Q: What does GGA-PBEsol give for the (100) facet of Tl2HgGeTe4 (I-42m, tetragonal) (4.2 Å film)?
A: The surface energy γ is 0.25 J/m2.

Task: estimate the GGA-PBEsol result for the (100) facet of intermetallic YTi2Ir2 (I4/mmm, tetragonal) (4.2 Å film).
Answer: surface energy γ 1.84 J/m2

Task: estimate the HSE result for the (101) facet of intermetallic Pt4Au (I4/m, tetragonal) (10.0 Å film) (remark: doubtful: it includes the strain energy of another functional's geometry).
Answer: surface energy γ 1.88 J/m2

Task: estimate the PBEsol+D3(BJ) result for the (0001) facet of intermetallic Ca2Mg4Zn (R-3m, rhombohedral) (22.2 Å film) (remark: doubtful: it includes the strain energy of another functional's geometry).
Answer: surface energy γ 0.91 J/m2

Task: estimate the GGA-PBEsol result for the (11-20) facet of intermetallic CoCuSn4 (R-3m, rhombohedral) (4.4 Å film).
Answer: surface energy γ 0.83 J/m2

Task: estimate the HSE result for the (001) facet of BaTeS3 (Pnma, orthorhombic) (11.0 Å film).
Answer: surface energy γ 0.24 J/m2

Q: What does GGA-PBEsol give for the (100) facet of intermetallic Pd3InSn (C2/m, monoclinic) (4.9 Å film)?
A: The surface energy γ is 1.03 J/m2.

Task: estimate the r²SCAN+SOC result for the (010) surface of Zr2RhAu6 (C2/m) (7.7 Å film) (remark: doubtful: it includes the strain energy of another functional's geometry).
Answer: surface energy γ 1.62 J/m2

Q: What does PET-OMat-S (machine-learned potential) give for the (101) facet of intermetallic SrRh2Sn2 (I4/mmm, tetragonal) (4.1 Å film)?
A: The surface energy γ is 0.91 J/m2.

Task: estimate the GGA-PBEsol result for the (100) surface of Pt4Pd3Sb (I4/mmm) (4.0 Å film).
Answer: surface energy γ 1.81 J/m2

Task: estimate the PET-OMAD-S (machine-learned potential) result for the (100) surface of BaPd2GeAs (I4/mmm) (4.4 Å film).
Answer: surface energy γ 0.94 J/m2

Q: What does SevenNet-0 (machine-learned potential) give for the (100) facet of hafnium chromium nitride HfCrN (P4/nmm, tetragonal) (4.6 Å film)?
A: The surface energy γ is 2.41 J/m2.

Q: What does HSE give for the (10-11) facet of intermetallic Ag4In (R-3m, rhombohedral) (10.3 Å film) (remark: doubtful: it includes the strain energy of another functional's geometry)?
A: The surface energy γ is 0.60 J/m2.

Task: estimate the r²SCAN+SOC result for the (001) facet of intermetallic TaW2Mo8 (C2/m, monoclinic) (11.9 Å film) (remark: doubtful: it includes the strain energy of another functional's geometry).
Answer: surface energy γ 3.50 J/m2

Task: estimate the EAM (force field) result for the (110) surface of TaW (Fd-3m) (9.1 Å film).
Answer: surface energy γ 2.29 J/m2

Task: estimate the WC result for the (001) facet of intermetallic MoCo2 (Cmcm, orthorhombic) (4.1 Å film) (remark: doubtful: it includes the strain energy of another functional's geometry).
Answer: surface energy γ 2.98 J/m2